First-principles data

## ZrHfC in P3m1, no. 156
r2SCAN meta-GGA results
softest optical mode frequency at q = 0 (negative if unstable): 152.8 cm-1
basal-plane resistivity due to electron-phonon scattering at 300 K: 20.52 μΩ·cm
c-axis ρe-ph at 300 K: 47.01 μΩ·cm
electron-phonon coupling strength λ: 0.299
mean free path of electrons at 300 K: 6.760 nm

## Na4SiCN4 in C2/m, no. 12
r2SCAN meta-GGA results
remark: without LO-TO splitting
top zone-centre optical mode: 1976 cm-1